Crystal	Space group	Case	Theory	ΔE_sub [eV]
CaGeO3 perovskite	Pnma	Sn substituting for Ge, 1 in 8	PET-MAD-S 1.6 (machine-learned potential)	0.24
TaNi3	Pm-3n	Ti substituting for Ta (Ti(Ta)), 1 out of 8	HSE	0.15